DFT results

HISS + transition-state theory with a kT/h prefactor run on a Si dangling bond (backed by three Si) near the interface of HfO2 on Si(001), 0.7 Å into the Si from interface 2, the lower (001) face of Si against HfO2, total charge 0, reaction: Si• + HF → Si-F + H (remark: one path at one site in one model; the released atom ends up bonded, not free; more than one step, with one saddle converged; a carrier stays in the bands, so the reacting atoms have another charge; not checked against measurements) finished: log10 of the backward rate constant in s⁻¹, including ZPE correction, at 125 °C = -2.3, log10 of the backward rate constant in s⁻¹, including ZPE correction, at 400 °C = 4.2
RPBE//rev-vdW-DF2 run on Mo((CH3)3CN)2(CH3NCH2)(N(CH3)2) adsorbed on Mo/Si-terminated tetragonal MoSi2(110) (remark: the same calculation in rev-vdW-DF2 missed its lab check) finished: formation energy referenced to solid Mo and gas-phase CH₄, NH₃ and H₂ = 13.85 eV
r2SCAN molecular dynamics run on clean Pt(111) surface, one impact of a neutral 4 eV Xe atom, incident at 45° from the normal, on a line that passes 0.89 Å from Pt at the top and 1.11 Å from Pt at the top, slab at 0 K, depths below the host's highest atom, negative above it (remark: one trajectory, not a mean) finished: slab KE at t = 1.3 fs = 0.00 eV, slab KE at t = 27.2 fs = 0.00 eV, slab KE at t = 53.6 fs = 0.00 eV, slab KE at t = 80.1 fs = 0.00 eV, slab KE at t = 107.2 fs = 0.01 eV, slab KE at t = 136.4 fs = 0.14 eV
r2SCAN+rVV10 run on clean Al(111) surface, Si atom (bonded to Cl and Si, and to Al of the surface) of intact adsorbed Si2Cl6, coverage 0.91 per nm² (remark: partly dissociated, with a bond stretched by over 18%; at best metastable, as a reacted form is lower) finished: internuclear distance of the silicon-chlorine bond = 2.07 angstrom, d_Si-Si = 2.39 angstrom, r(Si_ads–Al_surf) = 2.49 angstrom, perpendicular height above the outermost heavy atom of the adsorbate-free substrate = 2.6 angstrom
rev-vdW-DF2 run on bare Ta(110) surface, ordered monolayer of the alkyne C20H38 (R-C≡CH → RCC* + ½ H2, R = octadecyl), 4.35 molecules per nm², 1 per cell (remark: not checked against measurements) finished: energy change per molecule on reaction of the gas with the uncoated surface (negative if energy is released) = -5.39 eV, SAM formation energy per area vs the unfunctionalized surface and gas-phase precursor (favorable when negative) = -23.4 eV/nm², bare-substrate work function = 5.04 eV
harmonic transition-state theory on r2SCAN+rVV10//rev-vdW-DF2 run on reaction Co(EtCp)* → Co(cyclo[C(CHCH3)CHCHCHCH])* + H* on Co/Si-terminated CoSi2(110) (remark: the same calculation in rev-vdW-DF2 missed its lab check on barriers; the surface itself rearranges) finished: log10 of the reverse rate constant in s⁻¹ at 300 °C, per site at unit coverages = 6.8
rev-vdW-DF2//r2SCAN+rVV10 run on Cl₂ adsorbed on the hydroxylated (0001) surface of wurtzite ZnO with 5.6 bridging OH per nm², coverage 0.92 per nm², reacted: split into Cl (on Zn) and Cl (on O and Zn), 1 Cl-Cl bond opened (remark: not checked against measurements; the slab has an unscreened polarization field; other products may be lower) finished: energy of reactive adsorption from the gas phase, negative for exothermic adsorption = -2.00 eV
r2SCAN meta-GGA run on Si (Fd-3m), calcium interstitial at the 90° Shockley partial, Burgers vector 1/6⟨112⟩, line along ⟨110⟩, glide plane (111), core structure: glide set, with the single-period reconstruction, one defect per 15.4 Å of line (remark: not checked against measurements) finished: (+2/+1) transition level above the bulk valence band maximum for the defect at the dislocation core = 0.47 eV, bulk defect level (+2/+1) above E_v = 0.57 eV
r2SCAN meta-GGA run on (Al, W)-codoped t-ZrO₂ (P42/nmc) with dopants on 12.5% and 6.25% of cation sites, respectively, stress-free, one quasi-random Zr26Al4W2O64 cell (remark: the same calculation in r2SCAN+rVV10 missed its lab check; the tetragonal cell is distorted, and is tetragonal only on average) finished: energy relative to the monoclinic phase = 2.4 meV per formula unit
RPBE on rescaled r2SCAN geometries run on WN (tungsten nitride) (Pm-3m), V_W–B complex (remark: not checked against measurements) finished: log₁₀(N_vac/N_host) for a trapped B fraction of 0.5 at T = 100 °C = -12.2, log₁₀(N_vac/N_host) for a trapped B fraction of 0.5 at T = 400 °C = -7.5, log₁₀(N_vac/N_host) for a trapped B fraction of 0.5 at T = 800 °C = -5.4
r2SCAN-D4/SMD//B3LYP-D4 run on aqueous Ge(SiH₃)₃-OH + F⁻ reaction (Ge–O cleavage, SiGe cluster model), 3 further explicit waters, etchant at 1 mol/L, associative path (remark: this method missed its lab check; the change with temperature is unreliable; rough, as its top isn't a saddle) finished: lg(k/s⁻¹) per bond from Eyring theory at 80 °C and c(etchant) = 1 mol/L = 0.2
LAK on r2SCAN geometries run on amorphous Ga₂O₃, O atom (bonded to 3 Ga at 1.81 to 1.89 Å), defect-free, quenched sample 6 (remark: such values missed their lab check; a learned potential made the glass) finished: C_Q(¹⁷O) = 5.41 MHz